Computed values

We ran r²SCAN on orthorhombic KNa$_{2}$BO$_{3}$ (space group Pmmn, no. 59) and found that its CBM effective mass is 0.52 m₀.
We ran r2SCAN+U on monoclinic CsTl$_{2}$FeF$_{6}$ (space group P2$_{1}$/c, no. 14) and found that its electric field gradient V$_{zz}$ at Fe is 1.55 ×10²¹ V/m² and its Fe quadrupolar asymmetry parameter η$_{Q}$ is 0.37.
We ran r2SCAN+U on monoclinic Ag$_{3}$Ni(PO$_{4}$)$_{2}$ (space group C2/m, no. 12) and found that its net spin moment is 0.07 Bohr magnetons per atom.
When YTiAsO (space group P4/nmm) is calculated with r²SCAN (remark: metallic, and in good metals electrons carry most of the heat), the Pugh's ratio B/G is 2.00, the longitudinal sound velocity is 5.38 km/s, the shear wave velocity is 2.95 km/s, the Debye sound velocity v$_{D}$ is 3.29 km/s, the Debye temp. is 377 K and the minimum lattice thermal conductivity κ$_{min}$ is 0.93 W/mK.
We ran r2SCAN+rVV10 on C10H15CaNO9P2 (space group P-1) and found that its C11 is 60.1 GPa, its C12 is 12.5 GPa, its C13 is 37.5 GPa, its C22 is 45.3 GPa, its C23 is 10.8 GPa and its C33 is 70.2 GPa.
When C16H20FeN14S2 (space group P-1) is calculated with r2SCAN+rVV10 shifted to the HSE06 gap, the static refractive index n(0) is 1.78, the high-frequency dielectric constant ε$_{∞}$ is 3.18, the refractive index n (λ = 589 nm) is 1.82, the birefringence Δn at long wavelengths is 0.251, the birefringence Δn at 589 nm is 0.276 and the V-number is 28.
We ran r²SCAN on AcBeBrF4 (space group C2/m) and found that its avg. Bader vol. (Be) is 1.3 Å³, its avg. Bader vol. (Ac) is 22.6 Å³, its avg. Bader vol. (Br) is 38.1 Å³ and its avg. Bader vol. (F) is 15.9 Å³.
When rhombohedral GdB$_{6}$O$_{9}$(OH)$_{3}$ (space group R3c, no. 161) is calculated with r²SCAN, the m$_{h}$* (ab plane) is 12 m₀ and the m*$_{h}$,∥c is 7.4 m₀.